HSE run on monoclinic Ga₂O₃, Ca–In complex (Ca_Ga–In_Ga), charge +1, spin 1, on the Ga site with 6 O at a mean 2.00 Å and the Ga site with 6 O at a mean 2.00 Å, about C1 symmetry, nucleus: Ga with 4 O at 1.80 to 1.91 Å, 1.91 Å from the atom with the most spin (remark: the isotropic part lacks core polarization) finished: isotropic ⁶⁹Ga hyperfine coupling a = -37.8 MHz, axial ⁶⁹Ga hyperfine coupling b (A∥ = a + 2b) = 0.94 MHz
DD-PBE0 on HSE06 geometries run on wurtzite GaN (P6₃mc), P–Be complex (P_N–Beᵢ), charge +1, spin 1/2, about Cs symmetry, nucleus: Ga with 3 N at 1.92 Å and 1 P at 2.24 Å, 4.3 Å from the atom with the most spin (remark: this charge is never the stable one; the isotropic part lacks core polarization) finished: isotropic ⁶⁹Ga hyperfine coupling a = 182 MHz, axial ⁶⁹Ga hyperfine coupling b (A∥ = a + 2b) = 7.57 MHz